We ran TPSS on ReWS2Se2 [P3m1, No. 156] and found that its total density of states (TDOS) at EF is 0.531 states/eV per atom.
When Al2IrTa [I-4m2, No. 119] (uniaxial strain ε = +2.4% along [110]) is calculated with DFT-PBE, the total density of states (TDOS) at EF is 0.566 states/eV per atom and the mean Fermi velocity ⟨vF⟩ is 3.409 10⁵ m/s.
We ran DFT-PBE on VNbN2 [P-6m2] and found that its total density of states (TDOS) at EF is 0.304 states/eV per atom and its mean Fermi velocity ⟨vF⟩ is 3.167 10⁵ m/s.
When AuCdP3 [C2/m, No. 12] (-2% (010) biaxial strain) is calculated with WC, the total density of states (TDOS) at EF is 0.225 states/eV per atom, the E_strain is 5.593 meV per atom and the half-trace of the in-plane stress tensor (compression negative) is -2.318 GPa.
When Pb2TiRuO6 [I4/m] is calculated with DFT-PBE (remark: doubtful), the total density of states (TDOS) at EF is 0.261 states/eV per atom.
We ran RPBE on Hg3S2Se [P-3m1, No. 164] (remark: doubtful) and found that its total density of states (TDOS) at EF is 0.443 states/eV per atom.
We ran r²SCAN+rVV10 on Sn2PI [Pmc21] (-0.75% biaxial strain in the (100) plane) and found that its total density of states (TDOS) at EF is 0.213 states/eV per atom.
When CdPbO2 [P4/mmm, No. 123] is calculated with DFT-r2SCAN, the total density of states (TDOS) at EF is 0.064 states/eV per atom.
When MgPb2H6 [I4/mmm, No. 139] is calculated with DFT (LDA), the total density of states (TDOS) at EF is 0.089 states/eV per atom.
When InRh4Fe3 [Pmmm, No. 47] is calculated with DFT-PBE, the total density of states (TDOS) at EF is 1.000 states/eV per atom, the spin polarization around the Fermi energy is -79.25 % and the maximum site-projected spin moment is 3.195 μ_B.
When Au2FI [Amm2] is calculated with DFT (LDA), the total density of states (TDOS) at EF is 0.533 states/eV per atom and the mean Fermi velocity ⟨vF⟩ is 3.053 10⁵ m/s.
We ran DFT-PBE on Cr2YRbO6 [P4/mmm, No. 123] (uniaxial strain ε = -1.2% along [100]) and found that its total density of states (TDOS) at EF is 0.352 states/eV per atom, its spin polarization around the Fermi energy is 100 %, its maximum site-projected spin moment is 1.604 μ_B, its E_strain is 0.978 meV per atom and its applied uniaxial stress (σ > 0 for tension) is -2.343 GPa.
When Ga3AsSb2 [P3m1, No. 156] is calculated with DFT-r2SCAN, the total density of states (TDOS) at EF is 0.015 states/eV per atom.
We ran DFT-PBE on PbSn2In3La2 [Pmmm, No. 47] and found that its total density of states (TDOS) at EF is 0.589 states/eV per atom.
When Zr2SiGe [Pmmm, No. 47] (fixed Ti2SiGe cell) is calculated with DFT-r2SCAN (remark: doubtful), the total density of states (TDOS) at EF is 0.344 states/eV per atom.
We ran SCAN on ZrCs2F4Br2 [P4/mmm, No. 123] (uniaxial strain ε = +2% along [001]) (remark: doubtful) and found that its total density of states (TDOS) at EF is 0.424 states/eV per atom.